We ran RPBE//rev-vdW-DF2 on the surface reaction Al(N(CH3)3)(ads) → Al(ads) + N(CH3)3(ads) on Ni2Al3(10-11) with Al termination and found that its activation barrier from the adsorbed reactant is 0.66 eV.

We ran PBEsol ΔSCF on HSE06 geometries on a Si atom (bonded to 1 H at 1.46 Å and 3 O at 1.60 to 1.66 Å; bonded to the added H; 1.4 Å into the amorphous SiO2 from the interface) at interstitial H (charge -1; 1.5 Å into the amorphous SiO2 from the interface) in a stack of layer of (001)-oriented m-HfO2 with an amorphous SiO2 underlayer (remark: atoms' shifts narrowly missed their lab check; one small model of the interface; atoms move off their sites; the frozen core made Si's shifts 12% too large in test molecules) and found that its core-level Si 2p binding-energy shift (relative to the mean line inside the amorphous SiO2 without the defect) is -1.97 eV, its initial-state part of the Si 2p shift (relative to the mean line inside the amorphous SiO2 without the defect) is -1.45 eV and its final-state (screening) part of the Si 2p shift (relative to the mean line inside the amorphous SiO2 without the defect) is -0.52 eV.